Calculated properties

Compound & Space group & Case & Theory & Remark & Result \\
\hline
quartz (SiO$_{2}$) & P3$_{2}$21, no. 154 & Be incorporated on the Si sublattice, lowest-energy structure taken separately for each charge & DFT-r2SCAN & the spin is unsure; depends on the cell's size; not checked against measurements & lowest principal value of the elastic dipole (positive if it expands the crystal) (charge 0) -9.2 eV; middle principal value of the elastic dipole (positive if it expands the crystal) (charge 0) 4.4 eV; highest principal value of the elastic dipole (positive if it expands the crystal) (charge 0) 9.8 eV \\
a-InGaZnO$_{4}$ obtained at a quenching rate of 270 K ps⁻¹ & - & O atom (bonded to 2 In and 1 Ga; 3.84 Å from the defect) at an O vacancy holding one H (charge +1; as H on metal; the missing O was bonded to 2 In and 2 Zn; nearest metals In at 1.9 Å, In at 2.4 Å, Zn at 2.8 Å, Zn at 2.8 Å and Zn at 3.0 Å) & DFT-r2SCAN & such values missed their lab check; a learned potential made the glass & quadrupole coupling C_Q of ¹⁷O 4.23 MHz; field-gradient asymmetry η 0.81 \\
single Zn_Ru defect on a site 0.8 Å under the stepped (10$\bar{1}$5) surface of Ru & - & - & rev-vdW-DF2 & - & height of Zn above the clean surface's top atoms -0.48 Å; displacement of Zn from the lattice site 0.34 Å; distance from Zn to the nearest Ru 2.68 Å; Bader charge of Zn 0.24 e; largest displacement of a host atom 0.05 Å \\